First-principles data

* C14H8N2O2 [No. 14]: r2SCAN+rVV10 elastic stiffness constant C11 17.3 GPa, elastic stiffness constant C12 12.4 GPa, elastic stiffness constant C13 7.3 GPa, elastic stiffness constant C22 15.5 GPa, elastic stiffness constant C23 6.8 GPa, elastic stiffness constant C33 26.7 GPa
* Ru2RhSr3O9 [No. 164]: r²SCAN cell volume per atom 12.3 Å³ per atom